First-principles data

Within r2SCAN with semicore states, an O atom (bonded to 3 In and 1 Ga at 1.85 to 2.64 Å) in low-density a-InGaZnO4 (ρ = 5.24 g/cm³) (defect-free, quenched sample 4) (remark: such values missed their lab check; a learned potential made the glass; the sign means little, as η is near 1) is found to have a ¹⁷O quadrupolar coupling constant C_Q of 2.96 MHz.
Within LAK on r2SCAN geometries, an O atom (bonded to 2 In and 1 Ga; to 3 In and 1 Ga without the defect; 2.13 Å from the defect) at an O vacancy (charge 0; the missing O was bonded to 1 In and 2 Ga; nearest metals In at 1.4 Å, Ga at 2.0 Å, Ga at 2.5 Å, Zn at 3.5 Å and Ga at 3.5 Å) in amorphous In-Ga-Zn oxide (In:Ga:Zn = 2:3:1) (remark: such values missed their lab check; a learned potential made the glass; the sign means little, as η is near 1) is found to have a ¹⁷O quadrupolar coupling constant C_Q of -3.95 MHz.
An O atom (bonded to 3 In and 1 Ga at 1.86 to 2.59 Å) in In-Ga-O in the amorphous phase (In:Ga at. ratio 1:1) (defect-free, quenched sample 2) was studied in LAK on r2SCAN geometries (remark: such values missed their lab check; a learned potential made the glass), where its ¹⁷O quadrupolar coupling constant C_Q equals 2.99 MHz.
Within r2SCAN with semicore states, an O atom (bonded to 2 Ga and 1 Zn at 1.80 to 1.96 Å) in amorphous In-Ga-Zn oxide (In:Ga:Zn = 1:3:2) (defect-free, quenched sample 5) (remark: such values missed their lab check; a learned potential made the glass) is found to have a ¹⁷O quadrupolar coupling constant C_Q of 5.48 MHz.
An O atom (bonded to 4 In; 2.95 Å from the defect) at interstitial H (charge +1; as a hydroxyl; nearest metals In at 2.7 Å, In at 2.7 Å, In at 2.8 Å, In at 3.2 Å and Ga at 3.4 Å) in amorphous phase of In-Ga-Zn-O with 2:1:1 cation stoichiometry was studied in r2SCAN meta-GGA (remark: such values missed their lab check; a learned potential made the glass), where its ¹⁷O quadrupolar coupling constant C_Q equals -1.71 MHz and its quadrupolar asymmetry equals 0.73.
An O atom (bonded to 3 In and 1 Zn; 2.70 Å from the defect) at an O vacancy holding one H (charge +1; as H on metal; the missing O was bonded to 2 In and 2 Zn; nearest metals Zn at 1.7 Å, In at 2.5 Å, In at 2.7 Å, Zn at 2.8 Å and Ga at 3.1 Å) in amorphous phase of In-Ga-Zn-O with 5:1:3 cation stoichiometry was studied in LAK on r2SCAN geometries (remark: such values missed their lab check; a learned potential made the glass; includes a lasting rearrangement of the glass), where its ¹⁷O quadrupolar coupling constant C_Q equals 1.75 MHz.
An O atom (bonded to 3 Ga; 2.88 Å from the defect) at an O vacancy holding one H (charge +1; as H on metal; the missing O was bonded to 3 Ga; nearest metals Ga at 1.8 Å, Ga at 2.0 Å, Ga at 2.3 Å, Ga at 3.3 Å and Zn at 3.4 Å) in Ga-Zn-O in the amorphous phase (Ga:Zn at. ratio 2:1) was studied in HSE06 on r2SCAN geometries (remark: such values missed their lab check; a learned potential made the glass), where its ¹⁷O quadrupolar coupling constant C_Q equals 6.54 MHz.
An O atom (bonded to 3 In and 1 Zn; 3.42 Å from the defect) at an O vacancy (charge +2; the missing O was bonded to 4 In; nearest metals In at 2.1 Å, In at 2.3 Å, In at 2.3 Å, In at 2.6 Å and Zn at 3.0 Å) in In-Zn-O in the amorphous phase (In:Zn at. ratio 1:1) was studied in HSE06 on r2SCAN geometries (remark: such values missed their lab check; a learned potential made the glass), where its ¹⁷O quadrupolar coupling constant C_Q equals -2.33 MHz.
An O atom (bonded to 3 In; 3.71 Å from the defect) at an O vacancy holding one H (charge -1; as H on metal; the missing O was bonded to 1 In and 2 Ga; nearest metals Zn at 1.7 Å, In at 1.8 Å, In at 2.3 Å, In at 2.4 Å and Ga at 3.5 Å) in amorphous phase of In-Ga-Zn-O with 4:1:1 cation stoichiometry was studied in r2SCAN meta-GGA (remark: such values missed their lab check; a learned potential made the glass; metals trap two of the electrons, and in HSE06 such forms are almost never as stable as charge +1), where its ¹⁷O quadrupolar coupling constant C_Q equals 5.42 MHz and its quadrupolar asymmetry equals 0.52.
An O atom (bonded to 3 In and 1 Zn; 2.83 Å from the defect) at an O vacancy (charge 0; the missing O was bonded to 1 In and 3 Zn; nearest metals Zn at 1.5 Å, Zn at 1.7 Å, In at 1.9 Å, Zn at 2.5 Å and Zn at 3.6 Å) in amorphous phase of In-Ga-Zn-O with 1:1:4 cation stoichiometry was studied in HSE06 on r2SCAN geometries (remark: such values missed their lab check; a learned potential made the glass), where its ¹⁷O quadrupolar coupling constant C_Q equals 2.35 MHz.
An O atom (bonded to 2 In and 1 Ga at 1.83 to 2.16 Å) in amorphous phase of In-Ga-Zn-O with 1:1:2 cation stoichiometry (defect-free, quenched sample 4) was studied in LAK on r2SCAN geometries (remark: such values missed their lab check; a learned potential made the glass; the sign means little, as η is near 1), where its ¹⁷O quadrupolar coupling constant C_Q equals -4.04 MHz.
An O atom (bonded to 2 In and 1 Ga; 3.10 Å from the defect) at interstitial H (charge -1; as a hydroxyl; nearest metals Zn at 2.5 Å, Zn at 2.5 Å, In at 2.6 Å, In at 2.9 Å and In at 3.0 Å) in amorphous phase of In-Ga-Zn-O with 4:2:3 cation stoichiometry was studied in HSE06 on r2SCAN geometries (remark: such values missed their lab check; a learned potential made the glass; it may ionize in a larger cell; metals trap two of the electrons, and in HSE06 such forms are almost never as stable as charge +1; the sign means little, as η is near 1), where its ¹⁷O quadrupolar coupling constant C_Q equals 4.17 MHz.
Within HSE06 on r2SCAN geometries, an O atom (bonded to 3 In; to 4 In without the defect; 3.50 Å from the defect) at an O vacancy (charge +2; the missing O was bonded to 2 In and 1 Ga; nearest metals In at 2.4 Å, In at 2.5 Å, Ga at 3.0 Å, In at 3.2 Å and Ga at 3.4 Å) in In-Ga-O in the amorphous phase (In:Ga at. ratio 3:1) (remark: such values missed their lab check; a learned potential made the glass) is found to have a ¹⁷O quadrupolar coupling constant C_Q of 3.00 MHz.
Within HSE06 on r2SCAN geometries, an O atom (bonded to 3 In at 2.04 to 2.06 Å) in amorphous phase of In-Ga-Zn-O with 10:1:1 cation stoichiometry (defect-free, quenched sample 4) (remark: such values missed their lab check; a learned potential made the glass) is found to have a ¹⁷O quadrupolar coupling constant C_Q of 4.20 MHz.